Within DFT (r2SCAN), the (111) surface of AgRhF6 in P-1 (ending in 0.5 F (out of AgRhF2) over half a plane of F, half a plane of AgRhF2, half a plane of F, 2 F, AgRhF1.5 (out of AgRhF2) and 2 F, from the bulk band edges) is found to have an E_vac − E_VBM of 7.98 eV.

The (101̄0) facet of LiBaSb (lithium barium antimonide) in P6₃/mmc, no. 194 (a half-occupied layer of Ba termination above LiSb, from the bulk band edges) was studied in r²SCAN+rVV10, where its E_vac − E_VBM equals 2.94 eV.

Within hybrid DFT (HSE06), the (101) facet of Hf₂Pd₂InSb (hafnium palladium indium antimonide) in I4̄2d, no. 122 (Pd termination above HfSb, from the bulk band edges) is found to have an E_vac − E_VBM of 4.19 eV.

Within r²SCAN+rVV10, the (011̄8) facet of InAlSb₂ (indium aluminum antimonide) in R3m, no. 160 (InAlSb₂ termination above InAlSb₂, from the bulk band edges) is found to have an E_vac − E_VBM of 4.79 eV.

a SnLi₂TeO₆(010) slab in Pnn2, no. 34 (O termination above 2 O, from the bulk band edges) was studied in hybrid DFT (HSE06), where its E_vac − E_VBM equals 8.96 eV.

The (001) facet of CaAgF₃ (calcium silver fluoride) in Pnma, no. 62 (2 F termination above F, from the bulk band edges) was studied in DFT (r2SCAN), where its E_vac − E_VBM equals 6.22 eV.

The (101̄1) facet of Sc₃VO₆ (scandium vanadium oxide) in R3̄, no. 148 (a half-occupied layer of V termination above O, from the bulk band edges) was studied in hybrid DFT (HSE06), where its E_vac − E_VBM equals 5.35 eV.

Within r²SCAN+U, the (001) facet of Ca₂MoO₄ (calcium molybdenum oxide) in Pbca, no. 61 (O termination above Ca, from the bulk band edges) is found to have an E_vac − E_VBM of 3.06 eV.

The (010) facet of InNbO₄ (indium niobium oxide) in C2/m, no. 12 (InNbO₄ termination above InNbO₄, from the bulk band edges) was studied in hybrid DFT (HSE06), where its E_vac − E_VBM equals 7.76 eV.

The (100) facet of Mg₆HfS₈ (magnesium hafnium sulfide) in Fm3̄m, no. 225 (Mg₄S₄ termination above Mg₂HfS₄, from the bulk band edges) was studied in DFT (r2SCAN), where its E_vac − E_VBM equals 5.74 eV.

Within hybrid DFT (HSE06), a CsCO₂N₆(010) slab in P2₁/c, no. 14 (O termination above CsN, from the bulk band edges) is found to have an E_vac − E_VBM of 7.07 eV.

Within hybrid DFT (HSE06), the (311) facet of AuInCr₄S₈ (gold indium chromium sulfide) in F4̄3m, no. 216 (a half-occupied layer of S termination above S, S and In, from the bulk band edges) is found to have an E_vac − E_VBM of 5.72 eV.

Within hybrid DFT (HSE06), the (210) surface of rock-salt SrSe in Fm-3m (ending in half a plane of SrSe over SrSe, from the bulk band edges) is found to have an E_vac − E_VBM of 5.11 eV.

Within DFT (r2SCAN), a SrHf₄As₆O₂₄(011̄2) slab in R3̄, no. 148 (As termination above O, from the bulk band edges) is found to have an E_vac − E_VBM of 8.11 eV.

a C₈H₂Mn₂O₆(022̄1) slab in R3̄, no. 148 (a half-occupied layer of O termination above O, a half-occupied layer of O, C, H, Mn, HO, Mn, HC, O, C, C₂O₂, 2 C, MnC, C, O, CO, 2 C, 2 C, CO, O, C, MnC, 2 C, C₂O₂, C, O, HC, Mn, HO, Mn, H, C, 2 O, O, O, 2 O and C, from the bulk band edges) was studied in hybrid DFT (HSE06), where its E_vac − E_VBM equals 6.52 eV.

Within r²SCAN+rVV10, an IO₂F(001) slab in P2₁2₁2₁, no. 19 (O termination above F, from the bulk band edges) is found to have an E_vac − E_VBM of 9.10 eV.

The (110) surface of LiBa2Fe2N3 in C2/c (ending in N over Fe, from the bulk band edges) was studied in hybrid DFT (HSE06), where its E_vac − E_VBM equals 2.46 eV.

Within r²SCAN+U, the (131) facet of Ca₅CoO₆ (calcium cobalt oxide) in C2/m, no. 12 (Ca₅CoO₆ termination above Ca₅CoO₆, from the bulk band edges) is found to have an E_vac − E_VBM of 4.17 eV.

Within hybrid DFT (HSE06), a CoLi₂GeS₄(011) slab in Pc, no. 7 (a half-occupied layer of Li termination above LiS, from the bulk band edges) is found to have an E_vac − E_VBM of 6.55 eV.

a Sr₂Ge₃O₈(100) slab in C2/m, no. 12 (Sr termination above O, from the bulk band edges) was studied in DFT (r2SCAN), where its E_vac − E_VBM equals 2.64 eV.

Within hybrid DFT (HSE06), the (100) surface of BaCa2Si3O9 in P-1 (ending in O over O and O, from the bulk band edges) is found to have an E_vac − E_VBM of 6.98 eV.

The (101) surface of LaY(AsO4)2 in I-4 (ending in Y over O, from the bulk band edges) was studied in hybrid DFT (HSE06), where its E_vac − E_VBM equals 7.47 eV.

Within r²SCAN+rVV10, the (100) facet of Sr₂ScGaTe₅ (strontium scandium gallium telluride) in Cmc2₁, no. 36 (Sr₂ScGaTe₅ termination above Sr₂ScGaTe₅, from the bulk band edges) is found to have an E_vac − E_VBM of 4.84 eV.

a stannite SnCdAg₂Se₄(103) slab (Se termination above Sn, from the bulk band edges) was studied in hybrid DFT (HSE06), where its E_vac − E_VBM equals 5.86 eV.